First-principles data

Compound  Space group  Case  Functional  Remark  Result  measured
orthorhombic TiVP$_2$  #44  (010)-plane biaxial strain: +0.8%  SevenNet-0 (machine-learned potential)  -  strain energy 1.001 meV/atom; average in-plane normal stress (+ tensile, − compressive) 1.381 GPa  -
rhombohedral Co$_3$NiSi$_4$  #146  uniaxial strain ∥ [0001]: -1.2%  LDA  -  average Poisson strain 0.344 %  -
rhombohedral NaAsNF  #160  -  PBEsol  -  formation energy per atom -0.94 eV/atom  -
TaMoS2Te2  P-6m2  -  SCAN  -  average DOS within approximately ±0.2 eV of the Fermi level 0.690 states/eV per atom  -
SnTa3CGe3  Cm  -  SevenNet-0 (machine-learned potential)  doubtful: it relaxed to a cell whose proportions differ from the given one's by over 8%  formation energy per atom 0.00 eV/atom  -
trigonal ZnCdHg$_2$S$_2$Te$_2$  #156  (0001)-plane biaxial strain: +2%  LDA  -  volume per atom 28.0 Å3/atom  -
tetragonal NaAuRe$_2$O$_8$  #82  -  r2SCAN  -  harmonic average of the effective mass of holes over crystal directions 4.737 m₀  -
cubic sodium thioantimonate  -  -  revTPSS  -  calculated minimum direct band gap 2.142 eV  -
orthorhombic TaCuAl  #38  -  PBEsol  -  average DOS within approximately ±0.4 eV of the Fermi level 0.567 states/eV per atom  -
AgV3O2F6  P21/c  -  PBE+U  -  maximum local spin moment 1.950 μB  -
orthorhombic Cs$_2$HgS$_2$  #55  (010)-plane biaxial strain: +2.4%  HSE06@PBE  -  calculated bandgap energy 3.30 eV  -
Al3P2As  Imm2  -0.75% uniaxial strain along [001]  PBE  -  calculated minimum direct band gap 1.621 eV  -
cubic Fe$_5$Pt$_3$  #229  in the Fe$_5$Co$_3$ lattice  PBEsol  -  calculated bandgap energy 0.00 eV  -
hexagonal GeTiO$_4$  #186  -  PET-MAD-S 1.6 (machine-learned potential)  -  volume per atom 22.5 Å3/atom  -
β-gallium(III) selenide  #9  (100)-plane biaxial strain: -0.5%  HSE06@PBE  -  calculated bandgap energy 1.81 eV  unstrained Ga2Se3 (β, Cc): band gap 2.04 eV (77 K, indirect, electroabsorption)
TaTiSi2  Cmmm  -  r2SCAN  -  average DOS within approximately ±0.2 eV of the Fermi level 0.471 states/eV per atom  -
orthorhombic CdInAlO$_4$  #74  (001)-plane biaxial strain: +4.5%  MACE-MPA-0 (machine-learned potential)  -  volume per atom 12.9 Å3/atom  -
monoclinic GeSiS$_2$Se$_2$  #5  ordering with C2 symmetry, 50% of pairs unlike  optB88-vdW  -  electron effective mass m* 0.50 m₀  -
HfAlCSi  R3m  -  PET-OMat-S (machine-learned potential)  -  formation energy per atom -0.27 eV/atom  -
Li2TaNbO6  C2  +2% biaxial strain in the (100) plane, other dimensions held  r2SCAN  -  average nearest-neighbor distance ⟨d$_{NN}$⟩ 1.975 Å; min. Li–1NN distance 2.018 Å; maximum distance from Li to its first-shell neighbors 2.143 Å  -
hexagonal MoSeTe  #186  -  rev-vdW-DF2  -  density 7.355 g/cm³; average nearest-neighbor distance ⟨d$_{NN}$⟩ 2.610 Å  -
cubic VZr  #221  -  r2SCAN  -  average DOS within approximately ±0.4 eV of the Fermi level 0.578 states/eV per atom; maximum local spin moment 2.523 μB  -
rhombohedral strontium nitride fluoride (Sr$_2$NF)  #166  -  PBE+D2  doubtful  harmonic average of the effective mass of holes over crystal directions 2.823 m₀  -
orthorhombic CrTaNbC$_3$  #38  ↑↓↑↓ spin stacking of (100) planes  PBEsol  -  volume per atom 10.3 Å3/atom  -